nickel monosilicide [Pnma], silver atom occupying a silicon lattice site, rich limits set by the pure elements or spontaneous vacancies, ignoring other compounds by RPBE on r2SCAN geometries (remark: not checked against measurements) → solution energy of Ag under Ni-rich conditions, relative to bulk Ag 0.74 eV, solution energy of Ag under Si-rich conditions, relative to bulk Ag 1.67 eV
H-free amorphous silicon oxycarbide with 9 at.% C (Si42C10O64 model), one Ar atom, at one cell's lowest site, centred 3.4 Å from the nearest atom of the undisturbed glass, closest contact Ar to O 3.41 Å by r2SCAN on r2SCAN+rVV10 geometries (remark: not checked against measurements; the glass is a bond-switching model) → incorporation energy relative to the isolated gas species (negative if bound) -0.09 eV
porous OSG low-k dielectric (SiCOH) with Si:CH3 = 3:2 (represented by Si27C18O45H54), one H2O molecule, at one cell's lowest site, centred 2.43 Å from the nearest atom of the undisturbed glass, closest contact H to O 1.93 Å by r2SCAN+rVV10 (remark: not checked against measurements; the glass is a bond-switching model) → incorporation energy relative to the isolated gas species (negative if bound) -0.53 eV, E_sol(with ZPE) − E_sol(without ZPE) 0.09 eV
tungsten silicide [I4/mmm], molybdenum atom occupying a tungsten lattice site, rich limits set by the pure elements or spontaneous vacancies, ignoring other compounds by RPBE on r2SCAN geometries (remark: not checked against measurements; may not be converged with the cell's size) → solution energy of Mo under W-rich conditions, relative to bulk Mo -0.48 eV, solution energy of Mo under Si-rich conditions, relative to bulk Mo -1.39 eV
a-SiO2 with a low mass density, one H2O molecule, at one cell's lowest site, centred 2.99 Å from the nearest atom of the undisturbed glass, closest contact H to O 2.39 Å by rev-vdW-DF2 on r2SCAN+rVV10 geometries (remark: not checked against measurements; the glass is a bond-switching model) → incorporation energy relative to the isolated gas species (negative if bound) -0.47 eV
vanadium aluminium carbide [P63/mmc], hydrogen interstitial, most stable site, H taken from H2 gas by PBEsol on rescaled r2SCAN geometries (remark: not checked against measurements) → heat of solution without zero-point correction 0.08 eV, zero-point-corrected dissolution energy (zero-point term from r²SCAN) 0.12 eV
zirconium(III) nitride [Fm-3m], bound F–vacancy pair, with the vacancy on the Zr site,, F next to 3 Zr and 4 N, including the vacancy's formation, F taken from HF with release of H2, removed Zr referred to the pure element by r²SCAN (remark: not checked against measurements) → heat of solution without zero-point correction 3.66 eV, heat of solution with zero-point correction 3.63 eV
interstitial Sr atom in amorphous hydrogenated silicon carbonitride, a-SiCN:H, containing 39 at.% H, charge 0, mean over cells' lowest sites by r²SCAN (remark: not checked against measurements; the glass is a bond-switching model) → insertion energy relative to bulk Sr -1.04 eV, solution energy with a gas-phase Sr atom as reference -2.87 eV